Simulation summary

crystal, system, functional, remark, nuclear quadrupole coupling constant C_Q of ¹⁷O [MHz]
low-density a-InGaZnO4 (ρ = 5.53 g/cm³), "O atom (bonded to 2 Ga and 1 Zn; 3.30 Å from the defect) at an O vacancy (charge 0; the missing O was bonded to 1 In, 2 Ga and 1 Zn; nearest metals Ga at 1.7 Å, Zn at 1.8 Å, In at 2.4 Å, Ga at 2.5 Å and Ga at 3.4 Å)", LAK on r2SCAN geometries, such values missed their lab check; a learned potential made the glass, 5.03